Calculated properties

monoclinic As$_3$Ga$_5$PSb (Cm, no. 8), (010) slab, thickness t = 8.1 Å by DFT (r2SCAN) -> surface energy σ 0.66 J m-2
CuPSe (Pnma), (001) surface, 5.4 Å film by DFT (r2SCAN) -> surface energy σ 0.97 J m-2
tetragonal CePd2Si2 (I4/mmm), (100)-oriented surface, 4.1 Å film by SevenNet-l3i5 (machine-learned potential) -> surface energy σ 1.20 J m-2
HfMn4As2 (P42/mnm), (100) surface, 10.4 Å film by MACE-MPA-0 (machine-learned potential) -> surface energy σ 1.28 J m-2
cubic Cu$_2$OTi$_3$ (P4$_1$32, no. 213), (001) slab, thickness t = 8.3 Å by vdW-DF-cx (remark: doubtful: it includes the strain energy of another functional's geometry) -> surface energy σ 2.61 J m-2
LaScAgGa (F-43m), (110) surface, 7.6 Å film by HISS (remark: doubtful: it includes the strain energy of another functional's geometry) -> surface energy σ 1.07 J m-2
orthorhombic Al$_2$LuNi (Cmcm, no. 63), (001) slab, thickness t = 6.8 Å by DFT (r2SCAN) -> surface energy σ 1.95 J m-2
orthorhombic AuCa$_4$N$_2$Sn (Amm2, no. 38), (010) slab, thickness t = 7.0 Å by DFT (PBEsol) -> surface energy σ 1.02 J m-2
tetragonal CuMg$_2$Sc$_2$ (I4/mmm, no. 139), (110) slab, thickness t = 4.6 Å by DFT (r2SCAN) -> surface energy σ 1.11 J m-2
tetragonal AuCuSi$_2$Sr (I$\bar{4}$m2, no. 119), (100) slab, thickness t = 4.2 Å by PET-OMAD-S (machine-learned potential) -> surface energy σ 1.01 J m-2
orthorhombic Cr$_3$V (Cmcm, no. 63), (001) slab, thickness t = 8.1 Å by optPBE-vdW (remark: doubtful: it includes the strain energy of another functional's geometry) -> surface energy σ 3.19 J m-2
orthorhombic BeHgS$_2$ (Pmn2$_1$, no. 31), (100) slab, thickness t = 3.7 Å by DFT (PBEsol) -> surface energy σ 0.28 J m-2
tetragonal Fe$_2$PtTa (I$\bar{4}$m2, no. 119), (100) slab, thickness t = 3.7 Å by HSEsol (remark: doubtful: it includes the strain energy of another functional's geometry) -> surface energy σ 2.75 J m-2
scheelite-type calcium molybdate, (101) slab, thickness t = 4.7 Å by DFT (r2SCAN) -> surface energy σ 0.54 J m-2
orthorhombic NiPd$_2$ (Immm, no. 71), (010) slab, thickness t = 9.2 Å by SOGGA (remark: doubtful: it includes the strain energy of another functional's geometry) -> surface energy σ 2.22 J m-2
Sc5Ag4Zn (P4/mmm), (110) surface, 7.2 Å film by DFT (PBEsol) -> surface energy σ 1.35 J m-2
tetragonal CrNiP$_2$Sr (I$\bar{4}$m2, no. 119), (100) slab, thickness t = 11.4 Å by MACE-MPA-0 (machine-learned potential) -> surface energy σ 1.28 J m-2
orthorhombic Hg$_3$Se$_4$Sn (Pmn2$_1$, no. 31), (110) slab, thickness t = 11.4 Å by SCAN+rVV10 (remark: doubtful: it includes the strain energy of another functional's geometry) -> surface energy σ 0.13 J m-2
orthorhombic Co$_2$NiSi$_2$Ti (Pmn2$_1$, no. 31), (100) slab, thickness t = 7.2 Å by MACE-MPA-0 (machine-learned potential) -> surface energy σ 2.41 J m-2
hexagonal CaSb (P6$_3$/mmc, no. 194), (10$\bar{1}$0) slab, thickness t = 12.3 Å by hybrid DFT (HSE06) (remark: doubtful: it includes the strain energy of another functional's geometry) -> surface energy σ 0.47 J m-2
tetragonal Ba$_4$BrSbTe$_2$ (I4/mmm, no. 139), (100) slab, thickness t = 3.4 Å by HISS (remark: doubtful: it includes the strain energy of another functional's geometry) -> surface energy σ 0.34 J m-2
tetragonal ordered Mg$_{0.5}$Hg$_{0.5}$Te (I$\bar{4}$2d, no. 122), (110) slab, thickness t = 11.4 Å by HISS (remark: doubtful: it includes the strain energy of another functional's geometry) -> surface energy σ 0.26 J m-2
monoclinic CS$_5$Y$_5$ (C2/m, no. 12), (100) slab, thickness t = 17.2 Å by DFT (PBEsol) -> surface energy σ 1.39 J m-2
tetragonal Ca$_3$Y (P4/nmm, no. 129), (101) slab, thickness t = 11.1 Å by DFT (r2SCAN) -> surface energy σ 0.65 J m-2